First-principles data

LaNi4Si2 (lanthanum nickel silicide) [I4/mcm]
functional: r2SCAN
remark: metallic, and in good metals electrons carry most of the heat
K/G: 3.75
longitudinal wave velocity: 5.44 km/s
S-wave velocity VS: 2.41 km/s
Debye sound velocity vD: 2.72 km/s
θD: 337 K
minimum lattice thermal conductivity κ_min: 0.99 W/(m·K)